DFT results

We ran DFT-HSE06 on vanadium on the zirconium site in m-zirconia (charge 0, spin 1/2, about C1 symmetry, nucleus: O with 3 Zr at 2.14 to 2.34 Å and 1 V at 2.23 Å, 2.23 Å from the atom with the most spin) and found that its smallest-magnitude principal value of the ¹⁷O hyperfine tensor is -1.02 MHz, its principal component of A(¹⁷O) with the second-largest magnitude is 3.48 MHz, its principal component of A(¹⁷O) with the largest absolute value is 5.71 MHz and its core-polarization contribution to the ¹⁷O isotropic hyperfine coupling constant is -0.46 MHz.

We ran DFT-HSE06 on the calcium-fluorine pair (Ca_Ga–F_O) in β-gallium oxide [No. 12] (charge +1, spin 1/2, on the O site with 3 Ga at a mean 1.91 Å and the Ga site with 6 O at a mean 2.00 Å, about C1 symmetry, nucleus: O with 3 Ga at 1.86 to 1.95 Å, 2.78 Å from the atom with the most spin) and found that its smallest-magnitude principal value of the ¹⁷O hyperfine tensor is -0.14 MHz, its principal component of A(¹⁷O) with the second-largest magnitude is 0.15 MHz, its principal component of A(¹⁷O) with the largest absolute value is -20.9 MHz and its core-polarization contribution to the ¹⁷O isotropic hyperfine coupling constant is 5.54 MHz.

We ran DFT-HSE06 on the lutetium-lutetium pair (Lu_Hf–Lu_Hf) in m-hafnium oxide (charge -1, spin 1/2, about C1 symmetry, nucleus: O with 3 Hf at 2.05 to 2.15 Å, 2.68 Å from the atom with the most spin) (remark: this charge is never the stable one) and found that its smallest-magnitude principal value of the ¹⁷O hyperfine tensor is -0.50 MHz, its principal component of A(¹⁷O) with the second-largest magnitude is -0.93 MHz, its principal component of A(¹⁷O) with the largest absolute value is -38.2 MHz and its core-polarization contribution to the ¹⁷O isotropic hyperfine coupling constant is 10.5 MHz.

When Al on Mg's site next to Sc on Mg's site in MgO [Fm-3m] (charge +1, spin 1/2, about C2v symmetry, nucleus: O with 6 Mg at 2.07 to 2.11 Å, 4.73 Å from the atom with the most spin, mean of 2 alike) is calculated with DFT-HSE06, the smallest-magnitude principal value of the ¹⁷O hyperfine tensor is -4.73 MHz, the principal component of A(¹⁷O) with the second-largest magnitude is -4.78 MHz, the principal component of A(¹⁷O) with the largest absolute value is -5.36 MHz and the core-polarization contribution to the ¹⁷O isotropic hyperfine coupling constant is -0.01 MHz.